Simulation summary

## ordered Al0.5Ga0.5N [No. 156], -3% biaxial strain in the (11-20) plane
r2SCAN+rVV10 results
energy relative to the unstrained structure: 25.57 meV per atom
average in-plane stress (tensile positive): -12.56 GPa